Q: What does scalar-relativistic MP2 give for the Rh + Hg system (two neutral atoms in free space) (lowest state found, E(AB) − E(A) − E(B)) (remark: not checked against measurements)?
A: The interaction energy at a separation of 2.6 Å is -0.747 eV.

Q: What does ωB97M-V//PBE0-D3(BJ) give for the gas-phase reaction Bi(OiPr)3 → Bi(OH)(OiPr)2 + propene (remark: not checked against measurements)?
A: The ΔH‡ (298 K), one step is 247.9 kJ mol⁻¹, the Gibbs activation energy of the one-step reaction at 298 K and 1 bar is 243 kJ mol⁻¹, the Gibbs activation energy of the one-step reaction at 500 K and 1 bar is 240 kJ mol⁻¹ and the Gibbs activation energy of the one-step reaction at 700 K and 1 bar is 236 kJ mol⁻¹.

Task: estimate the rev-vdW-DF2//r2SCAN+rVV10 result for the reaction La* + 3 F* + 2 Hhfac(g) → La vacancy + LaF(hfac)2(g) + 2 HF(g) at a top La atom (originally bonded to 9 F) on LaF3(0001) (1.33 nm² cell) (remark: r2SCAN+rVV10 missed its lab check on which materials etch).
Answer: ΔE_rxn per atom removed (overall reaction) 4.57 eV

Task: estimate the r2SCAN+rVV10 result for the etch step (*Si)SiH2Cl + HCl(g) → *SiH + SiH2Cl2(g) (HCl breaking the last Si-Si back bond) on H-Si(111) surface with each top Si atom singly terminated (simulation box with 1.15 nm² in-plane area).
Answer: change in outward dipole moment per cell from the initial surface to the transition state -0.31 e Å, Hirshfeld (stockholder) charge of the reacting chlorine atom in the activated complex -0.22 e, Hirshfeld (stockholder) charge of the reacting hydrogen atom in the activated complex -0.02 e and outward dipole difference per cell, μ_final − μ_initial, between the surfaces after and before the step, with any gaseous product desorbed 0.10 e Å

Q: What does PBEsol ΔSCF on r2SCAN geometries give for Li on In's site in bixbyite In2O3 in Ia-3 (charge -2, on the In site with 6 O at 2.13 to 2.23 Å, atom: In with 6 O at 2.12 to 2.23 Å, 3.4 Å from the defect) (remark: such values missed their lab check, which had only other elements)?
A: The In 3d core-level shift relative to the same site in the perfect crystal is -0.83 eV and the In 3d XPS chemical shift vs. the mean of all indium sites in the defect-free crystal is -0.86 eV.

Task: estimate the CCSD(T)//PBE0-D3(BJ) result for the gas-phase reaction Cu2I2 → 2 CuI (remark: not checked against measurements).
Answer: ΔHd at 298 K (dissociation) 244.3 kJ mol⁻¹

Task: estimate the B2GP-PLYP-D3(BJ)//ωB97X-D3(BJ) result for the gas-phase dissociative electron attachment e⁻ + AlFCl2 → AlCl2 + F⁻ (remark: not checked against measurements).
Answer: 0 K thermochemical threshold energy 3.19 eV

Task: estimate the CCSD(T)//ωB97X-D3(BJ) result for the reaction GeOCl₂(g) + e⁻ → GeOCl(g) + Cl⁻(g) (remark: not checked against measurements).
Answer: 0 K thermochemical threshold energy -0.14 eV

Q: What does rev-vdW-DF2 give for an ordered monolayer of the alcohol C18H38O (R-OH → RO* + ½ H2, R = octadecyl) on bare Cu(111) (5.21 molecules per nm², 2 per cell) (remark: this kind of calculation missed its lab check; such changes were mostly too negative)?
A: The ΔWF upon coating is -1.47 eV.

Q: What does HSE06 give for Cd at the Al position in α-Al₂O₃ (N↑ − N↓ equivalent to 2 μB at q = +1 and 1 μB at q = 0) (remark: such values missed their lab check)?
A: The reorganisation energy λ for q = +1, starting at the q = 0 equilibrium geometry is 0.77 eV, the electron–phonon coupling strength (Huang–Rhys factor) in charge state +1, from the geometry of charge state 0 is 12, the accepting-mode phonon energy ħΩ for charge state +1, along the +1/0 configuration coordinate is 45 meV, the reorganisation energy λ for q = 0, starting at the q = +1 equilibrium geometry is 0.82 eV, the electron–phonon coupling strength (Huang–Rhys factor) in charge state 0, from the geometry of charge state +1 is 13 and the accepting-mode phonon energy ħΩ for charge state 0, along the +1/0 configuration coordinate is 48 meV.

Q: What does LAK on r2SCAN geometries give for an O atom (bonded to 4 Zn; 3.13 Å from the defect) at an O vacancy (charge +2; the missing O was bonded to 2 In and 2 Zn; nearest metals Zn at 2.3 Å, In at 2.6 Å, Zn at 2.8 Å, In at 2.8 Å and Ga at 3.1 Å) in amorphous In-Ga-Zn-O (In:Ga:Zn = 5:1:3) (remark: such values missed their lab check; a learned potential made the glass; includes a lasting rearrangement of the glass)?
A: The C_Q(¹⁷O) is 1.91 MHz.

Task: estimate the r²SCAN result for the S–H complex (S(O)–Hᵢ) in α-quartz SiO₂ (charge -1, C1 symmetry, local vibrational mode: the only one, mainly a stretch of Si-H).
Answer: Δω_harm (H→D at the defect) -632.6 cm-1, harmonic isotopic frequency ratio ω_H/ωD (D substituted for the H atom of the defect) 1.395 and change in harmonic wavenumber when one silicon-28 atom 1.48 Å from the defect's hydrogen is replaced by silicon-30 -1.7 cm-1

Q: What does ωB97M-V//ωB97X-D3(BJ) give for the gas-phase dissociation ZnEt2(OH2)⁻ (in loosely held pieces) → ZnEt(OH2)⁻ (as loosely held pieces) + C2H5 (remark: not checked against measurements; the ion is at best metastable; a dipole-bound anion wouldn't show in this basis)?
A: The 0 K dissociation energy is 1.42 eV.

Q: What does one-shot HSE06 on r2SCAN+rVV10 orbitals and geometries give for an unsupported ultrathin film of rutile-phase GeO₂ (P42/mnm) consisting of 6 cation planes parallel to (101) (2×1 slab model with a 46 Å² cross section, 2 HCl added to each of its two faces) (remark: not checked against measurements; sensitive to the arrangement of H)?
A: The IP − IP_bare (each from the bulk valence band edge and averaged over both faces) is 0.28 eV.

Q: What does r²SCAN give for interfacial Zn in the Ru(0001)/N-TiN(111) coincidence interface (N-terminated TiN) (one impurity atom per 1.01 nm², near-coincidence match of 16:13 surface cells, in-plane rotation 13.9°, misfit accommodated by straining TiN 0.3% and 0.3%) (remark: this method missed its lab check; an idealized interface, with no sites tried inside the TiN)?
A: The Rice-Wang strengthening energy per solute atom (positive = strengthening, negative = embrittling), solute remaining on the TiN surface is -0.19 eV and the shift in the work of separation per unit interface area due to segregation, for cleavage leaving the solute on TiN is -0.03 J m⁻².

Q: What does r²SCAN give for a free-standing 0.64 nm thick (110) film of IrAl in Pm-3m (3 atomic layers, with 7.9 F atoms/nm² adsorbed in an ordered layer on the top face)?
A: The adsorption height of F relative to the highest film atom is 1.36 Å and the shortest F(ads)–Al interatomic distance is 1.76 Å.

Q: What does r²SCAN give for a Ga atom (bonded to 5 O; 2.97 Å from the defect) at interstitial H (charge -1; as H on metal; nearest metals In at 2.0 Å, Ga at 2.1 Å, In at 2.2 Å, Ga at 2.6 Å and Ga at 3.0 Å) in amorphous In-Ga-Zn-O (In:Ga:Zn = 2:2:1) (remark: not checked against measurements; a learned potential made the glass; usually not the lowest form at this charge; without the cell's charged background, about 0.2 eV higher per unit of positive charge; with the core hole its sign may differ)?
A: The initial-state Ga 1s binding energy relative to the average for gallium in the defect-free film is 0.19 eV and the initial-state Ga 1s core-level binding energy shift relative to the same atom in the defect-free structure is -0.07 eV.

Task: estimate the r²SCAN result for the Σ67 (337)[1-10] symmetric tilt grain boundary in fluorite NiSi2 (remark: a lower structure may exist; may depend on the cell's size).
Answer: radius of the largest empty sphere, measured to the nearest atom center 2.61 Å

Task: estimate the LAK on r2SCAN geometries result for an O atom (bonded to 2 Ga and 1 Zn; 3.15 Å from the defect) at an O vacancy (charge +2; the missing O was bonded to 1 In and 2 Ga; nearest metals In at 2.2 Å, Ga at 2.2 Å, Ga at 2.3 Å, In at 3.4 Å and Zn at 3.4 Å) in amorphous In-Ga-Zn-O (In:Ga:Zn = 2:3:1) (remark: such values missed their lab check; a learned potential made the glass).
Answer: C_Q(¹⁷O) 5.43 MHz

Task: estimate the r2SCAN on r2SCAN+rVV10 geometries result for a free-standing (001) film of 6 cation layers cut from polar orthorhombic (Pca21) HfO2 (polar axis c, 1×2 cell, with 2 × (OH⁻ added on the positive face and H⁺ added on the negative face), doped with 1 Zr for Hf per 52 Å² cell, dopants in the outermost cation layer at the polarization's negative face) (remark: the same calculation in r2SCAN+rVV10 missed its lab check).
Answer: segregation energy from the film's middle (negative if favorable) -0.131 eV per Zr

Q: What does LAK ΔSCF on r2SCAN geometries give for an In atom (with a share of the trapped electrons; neighbours O at 2.16, 2.25, 2.30 and 2.39 Å; nearest metal In at 3.04 Å; 5.12 Å from the defect) at an O vacancy holding one H (charge -1; as H on metal; the missing O was bonded to 1 In, 1 Ga and 1 Zn; nearest metals Ga at 1.8 Å, Zn at 2.1 Å, In at 2.3 Å, Zn at 2.9 Å and Zn at 3.2 Å) in low-density amorphous InGaZnO₄ (5.24 g/cm³) (remark: not checked against measurements; a learned potential made the glass; it may ionize in a larger cell; metals trap two of the electrons, and in HSE06 such forms are almost never as stable as charge +1; without the cell's charged background, about 0.2 eV higher per unit of positive charge)?
A: The ΔBE(In 3d) relative to the In mean in the defect-free film is -0.80 eV.

Task: estimate the PBE0-D3(BJ)//ωB97X-D3(BJ) result for the reaction SnH₂Cl(g) + e⁻ → SnH₂⁺(g, loosely bound complex) + Cl(g) + 2e⁻ (remark: not checked against measurements).
Answer: 0 K thermochemical threshold energy 10.68 eV

Task: estimate the r2SCAN+rVV10 result for free-standing monolayer GaS with one S vacancy in the upper face (63-atom periodic supercell).
Answer: highest filled level relative to the vacuum (upper face) -6.12 eV and lowest empty level relative to the vacuum (upper face) -4.05 eV

Q: What does r²SCAN give for an O atom (neighbours In at 2.10 Å (which has 6 O), In at 2.11 Å (5 O), Zn at 2.14 Å (4 O), In at 2.18 Å (4 O); 2.7 Å from the defect) at an O vacancy (charge 0; the missing O was bonded to 3 In and 1 Zn; nearest metals Zn at 1.9 Å, In at 2.0 Å, In at 2.1 Å, In at 2.3 Å and In at 3.7 Å) in amorphous In-Ga-Zn-O (In:Ga:Zn = 4:1:1) (remark: not checked against measurements; a learned potential made the glass; it may ionize in a larger cell; with the core hole its sign may differ)?
A: The initial-state O 1s binding energy relative to the average for oxygen in the defect-free film is 0.60 eV and the initial-state O 1s core-level binding energy shift relative to the same atom in the defect-free structure is 0.42 eV.